compound  space group  case  functional  result
Ge₂NbTi  Cmmm  -  GGA-PBE  density of states within about 0.2 eV of the Fermi energy 0.573 states/eV per atom
TlBi2  P6/mmm  -  GGA-PBEsol  density of states within about 0.2 eV of the Fermi energy 0.491 states/eV per atom; average vF 10.22 10⁵ m/s
CuO  -  (101) film, about 8 Å thick, with Se for the outermost O  LDA  density of states within about 0.2 eV of the Fermi energy 0.535 states/eV per atom; largest single-site spin moment (m_max) 0.000 Bohr magnetons
LuLa  P-6m2  -  revPBE+D3(BJ)  density of states within about 0.2 eV of the Fermi energy 1.743 states/eV per atom; average vF 2.773 10⁵ m/s